Computed values

Formula, Method, Remark, Result
bond scission of adsorbed CH3C(C)CHC(CH2)CH2 that gives CH3C(C)CC(CH2)CH2* and H* on ruthenium (10-15), harmonic transition-state theory on RPBE//rev-vdW-DF2, -, "log10 k_fwd (s⁻¹) at 200 °C 6.1; log10 k_fwd (s⁻¹) at 300 °C 7.4; log10 k_fwd (s⁻¹) at 400 °C 8.4; lg(k_rev/s⁻¹) at 300 °C, site-normalised, unit coverages 6.9"
the reaction HF* → F* + H* on Mo(111), harmonic transition-state theory on rev-vdW-DF2, this method missed its lab check on barriers, "log10 k_fwd (s⁻¹) at 200 °C 13.0; log10 k_fwd (s⁻¹) at 300 °C 13.0; log10 k_fwd (s⁻¹) at 400 °C 12.9; lg(k_rev/s⁻¹) at 300 °C, site-normalised, unit coverages -0.4; log10 of the reactive sticking probability at 300 °C 0.0"
bond scission of adsorbed CHCHC that gives CCHC* and H* on rhodium (211), harmonic transition-state theory on optB88-vdW//rev-vdW-DF2, the same calculation in rev-vdW-DF2 missed its lab check on barriers, "log10 k_fwd (s⁻¹) at 200 °C 3.3; log10 k_fwd (s⁻¹) at 300 °C 5.1; log10 k_fwd (s⁻¹) at 400 °C 6.4; lg(k_rev/s⁻¹) at 300 °C, site-normalised, unit coverages 7.5"
CCHCH2CCCH2CHC* + O* → CCHCH2CCCHCHC* + OH* step on the (211) surface of Ir, harmonic transition-state theory on rev-vdW-DF2, this method missed its lab check on barriers, "log10 of the forward rate coefficient in s⁻¹ per surface site at 200 °C, for unit coverages of the reactants 2.5; log10 of the forward rate coefficient in s⁻¹ per surface site at 300 °C, for unit coverages of the reactants 4.3; log10 of the forward rate coefficient in s⁻¹ per surface site at 400 °C, for unit coverages of the reactants 5.6; lg(k_rev/s⁻¹) at 300 °C, site-normalised, unit coverages 0.2"